DFT results

crystal & space group & case & observed & method & electron band mass [m_e] \\
\hline
corundum-type indium sesquioxide & R-3c & +4.5% shear strain between [1-100] and [0001] & unstrained In2O3 (Ia-3): electron mass = 0.3 m_e (crystalline) & LDA & 0.15 \\
orthorhombic ZrSnGe2O8 & Cmmm & - & - & PBEsol & 0.30 \\